r²SCAN+rVV10 gives a free-standing ZrO$_2$ slab (parent phase: tetragonal P42/nmc, orientation: (001), cation layers: 4) (indexed to lattice parameters 3.6, 3.6 and 5.2 Å, clean slab with relaxed in-plane lattice vectors, areas of the bulk-truncated slab) (remark: not checked against measurements) an energy of the crystal that it was cut from relative to the bulk monoclinic (P21/c) phase of 60.9 meV per cation.
LDA on r²SCAN+rVV10 geometries predicts that a free-standing HfO$_2$ slab (parent phase: tetragonal P42/nmc, orientation: (001), cation layers: 3) (3.6 x 3.6 x 5.2 Å reference cell for hkl, uncovered surfaces, symmetry kept fixed) (remark: not checked against measurements) has an energy of the crystal that it was cut from relative to the bulk monoclinic (P21/c) phase of 114.6 meV per cation.
r²SCAN on r²SCAN+rVV10 geometries predicts that a free-standing (011) film of 8 cation layers cut from polar orthorhombic (Pca21) Hf0.5Zr0.5O2 (polar axis c, Hf and Zr in alternate planes, with 2 × (O replaced by 2 F) on each face per 37 Å² cell) (remark: not checked against measurements) has an energy of the crystal that it was cut from relative to the bulk monoclinic (P21/c) phase of 54.6 meV per cation and a vacuum level at the polarization's positive face minus that at its negative face of -1.66 eV.